Simulation summary

crystal, symmetry, system, method, result
V₄WRu, Cmmm, -, HSEsol, lowest Γ-point phonon frequency excluding acoustic modes (imaginary reported as negative) 183.2 1/cm
Ti₂Se₃, R3̄c, -, HISS, lowest Γ-point phonon frequency excluding acoustic modes (imaginary reported as negative) 96.13 1/cm
lanthanum oxyselenide, P3̄m1, at 1 GPa, DFT (r2SCAN), "lowest Γ-point phonon frequency excluding acoustic modes (imaginary reported as negative) 103.7 1/cm; direction-averaged lattice contribution to the thermal conductivity at 300 K 11.22 W/(m K); lattice thermal conductivity κ⊥ (normal to c) at 300 K 11.94 W/(m K); κL,c(300 K) 9.789 W/(m K); average lattice thermal conductivity of the isotopically pure crystal at 300 K 11.47 W/(m K)"
TaTi3Si4, Pm, -, DFT-PBEsol, lowest Γ-point phonon frequency excluding acoustic modes (imaginary reported as negative) 141.4 1/cm; λ 0.351; mean free path of electrons at 300 K 6.062 nm
BaSr₂S₃, Immm, -, PET-OMAD-S (machine-learned potential), lowest Γ-point phonon frequency excluding acoustic modes (imaginary reported as negative) -88.63 1/cm
Sr₄NBiO, I4mm, -, DFT (r2SCAN), lowest Γ-point phonon frequency excluding acoustic modes (imaginary reported as negative) -125.1 1/cm
CoFeSb, P4/nmm, -, DFT-PBEsol, lowest Γ-point phonon frequency excluding acoustic modes (imaginary reported as negative) 103.5 1/cm
K₂ScBO₄, I4̄, -, DFT-PBEsol, lowest Γ-point phonon frequency excluding acoustic modes (imaginary reported as negative) 45.32 1/cm
Ag₂CdGeTe₄, I4̄2m, -, DFT (r2SCAN), lowest Γ-point phonon frequency excluding acoustic modes (imaginary reported as negative) 27.38 1/cm
silicon(IV) selenide, I4̄2d, -, PET-OMAD-S (machine-learned potential), "lowest Γ-point phonon frequency excluding acoustic modes (imaginary reported as negative) 64.26 1/cm; direction-averaged lattice contribution to the thermal conductivity at 300 K 3.199 W/(m K); lattice thermal conductivity κ⊥ (normal to c) at 300 K 2.920 W/(m K); κL,c(300 K) 3.756 W/(m K); average lattice thermal conductivity of the isotopically pure crystal at 300 K 3.300 W/(m K)"
Cd3STe2, Imm2, "-3% biaxial strain in the (001) plane, other dimensions held", DFT-PBEsol, lowest Γ-point phonon frequency excluding acoustic modes (imaginary reported as negative) 27.50 1/cm
ScAlF₆, Fm3̄m, -, DFT (r2SCAN), lowest Γ-point phonon frequency excluding acoustic modes (imaginary reported as negative) -35.75 1/cm
Fe2Co3Ge, P-3m1, "-3% uniaxial strain along [0001], other dimensions held", MACE-MPA-0 (machine-learned potential), lowest Γ-point phonon frequency excluding acoustic modes (imaginary reported as negative) 145.5 1/cm
Ti5MoAl2C4, P3m1, -, SevenNet-l3i5 (machine-learned potential), lowest Γ-point phonon frequency excluding acoustic modes (imaginary reported as negative) 52.63 1/cm
alpha-mercury(II) sulfide, -, +1% biaxial strain in the (0001) plane, rev-vdW-DF2, lowest Γ-point phonon frequency excluding acoustic modes (imaginary reported as negative) 36.65 1/cm
FeV, Pm-3m, -3% biaxial strain in the (001) plane, DFT-PBEsol, lowest Γ-point phonon frequency excluding acoustic modes (imaginary reported as negative) 213.0 1/cm